Within PBEsol, InGaZnO4 [R3m] (-1.2% biaxial strain in the (0001) plane) (remark: without LO-TO splitting) is found to have a highest optical phonon frequency at Γ of 626 cm^-1. Within r2SCAN+rVV10, Ga2TeSe [P-3m1] (remark: doubtful: it includes the strain energy of another functional's geometry) is found to have an E − E(P-6m2 order, 30% unlike pairs) of 0.242 meV per atom.